First-principles data

Calculations on LiVF6 (space group C2/m) with PBEsol yield a static dielectric constant of 8.0.